WC (P-6m2), WC-type structure, in compression along [2-1-10], other stresses relaxed / DFT (r2SCAN) / transverse strain perpendicular to the loading direction and to [0001] at 12% compressive strain 3.2 % / transverse strain perpendicular to the loading direction and to [0001] at 14% compressive strain 3.6 % / transverse strain perpendicular to the loading direction and to [0001] at 16% compressive strain 4.2 % / transverse strain perpendicular to the loading direction and to [0001] at 18% compressive strain 4.8 % / transverse strain perpendicular to the loading direction and to [0001] at 20% compressive strain 5.7 %
BaTiO3 (P4mm), tetragonal perovskite structure, in tension along [101], other stresses relaxed / DFT (r2SCAN) (remark: in r2SCAN the structure is unstable, or nearly so, even before it's strained) / ε_trans (⊥ load, ⊥ [010]) at ε_axial = +1% 0.1 % / ε_trans (⊥ load, ⊥ [010]) at ε_axial = +1.38% 0.1 % / ε_trans (⊥ load, ⊥ [010]) at ε_axial = +1.75% 0.2 % / ε_trans (⊥ load, ⊥ [010]) at ε_axial = +2.5% 0.4 % / ε_trans (⊥ load, ⊥ [010]) at ε_axial = +5% 1.0 % / ε_trans (⊥ load, ⊥ [010]) at ε_axial = +7.5% 1.7 %
CoAl (Pm-3m), under a constant hydrostatic tension of 2 GPa, in tension along [111], other stresses relaxed, stress and strain counted from the hydrostatic state / DFT (r2SCAN) (remark: run without spin, though a magnetic state lies lower at the highest stress) / transverse strain ε_[1-10] under an applied tensile strain of 15% -2.6 % / transverse strain ε_[1-10] under an applied tensile strain of 17.5% -3.0 % / transverse strain ε_[1-10] under an applied tensile strain of 20% -3.4 % / transverse strain ε_[1-10] under an applied tensile strain of 22.5% -3.9 % / transverse strain ε_[1-10] under an applied tensile strain of 25% -4.3 % / transverse strain ε_[1-10] under an applied tensile strain of 27.5% -4.7 %
SiO2 (P41212), α-cristobalite structure, in tension along [110], other stresses relaxed / DFT (r2SCAN) (remark: past the first instability in r2SCAN) / ε_trans (⊥ load, ⊥ [001]) at ε_axial = +7.5% 0.3 % / ε_trans (⊥ load, ⊥ [001]) at ε_axial = +10% 0.8 % / ε_trans (⊥ load, ⊥ [001]) at ε_axial = +12.5% 1.3 % / ε_trans (⊥ load, ⊥ [001]) at ε_axial = +13.1% 1.6 % / ε_trans (⊥ load, ⊥ [001]) at ε_axial = +13.8% 1.8 % / ε_trans (⊥ load, ⊥ [001]) at ε_axial = +14.4% 1.7 %
ZrC (Fm-3m), in tension along [111], other stresses relaxed / DFT (r2SCAN) / transverse strain ε_[1-10] under an applied tensile strain of 15% -2.1 %
Mo (Im-3m), ordered alloy with Li on 1 of 16 Mo sites, neutral Mo15Li cell of symmetry Pm-3m, in tension along [100], other stresses relaxed / DFT (r2SCAN) / transverse strain ε_[010] under an applied tensile strain of 1% -0.3 % / transverse strain ε_[010] under an applied tensile strain of 2.5% -0.6 % / transverse strain ε_[010] under an applied tensile strain of 5% -1.3 % / transverse strain ε_[010] under an applied tensile strain of 7.5% -1.9 % / transverse strain ε_[010] under an applied tensile strain of 10% -2.6 % / transverse strain ε_[010] under an applied tensile strain of 12.5% -3.3 %
GaSb (F-43m), in compression along [100], other stresses relaxed / DFT (r2SCAN) / transverse strain perpendicular to the loading direction and to [010] at 12% compressive strain 4.4 % / transverse strain perpendicular to the loading direction and to [010] at 14% compressive strain 5.4 % / transverse strain perpendicular to the loading direction and to [010] at 16% compressive strain 6.3 % / transverse strain perpendicular to the loading direction and to [010] at 18% compressive strain 7.3 % / transverse strain perpendicular to the loading direction and to [010] at 20% compressive strain 8.3 %
Ti2AlN (P63/mmc), MAX-phase structure, in tension along [10-10], other stresses relaxed / DFT (r2SCAN) / transverse strain ε_[-12-10] under an applied tensile strain of 1% -0.1 % / transverse strain ε_[-12-10] under an applied tensile strain of 2.5% -0.3 % / transverse strain ε_[-12-10] under an applied tensile strain of 5% -0.6 % / transverse strain ε_[-12-10] under an applied tensile strain of 7.5% -0.9 % / transverse strain ε_[-12-10] under an applied tensile strain of 10% -1.1 % / transverse strain ε_[-12-10] under an applied tensile strain of 12.5% -1.3 %
Si (P63/mmc), hexagonal-diamond structure, in tension along [2-1-10], other stresses relaxed / DFT (r2SCAN) / ε_trans (⊥ load, ⊥ [0001]) at ε_axial = +15% -4.5 % / ε_trans (⊥ load, ⊥ [0001]) at ε_axial = +17.5% -5.3 % / ε_trans (⊥ load, ⊥ [0001]) at ε_axial = +20% -6.2 % / ε_trans (⊥ load, ⊥ [0001]) at ε_axial = +22.5% -7.7 % / ε_trans (⊥ load, ⊥ [0001]) at ε_axial = +25% -9.5 % / ε_trans (⊥ load, ⊥ [0001]) at ε_axial = +25.6% -10.1 %
RhSi (P213), B20 structure, in tension along [111], other stresses relaxed / DFT (r2SCAN) / ε_trans (⊥ load, ⊥ [2-1-1]) at ε_axial = +15% -3.9 % / ε_trans (⊥ load, ⊥ [2-1-1]) at ε_axial = +17.5% -4.5 % / ε_trans (⊥ load, ⊥ [2-1-1]) at ε_axial = +20% -5.3 % / ε_trans (⊥ load, ⊥ [2-1-1]) at ε_axial = +22.5% -6.1 % / ε_trans (⊥ load, ⊥ [2-1-1]) at ε_axial = +25% -6.9 %
CoFe (Pm-3m), in tension along [111], other stresses relaxed / DFT-PBEsol / transverse strain ε_[1-10] under an applied tensile strain of 15% -3.2 % / transverse strain ε_[1-10] under an applied tensile strain of 17.5% -3.7 %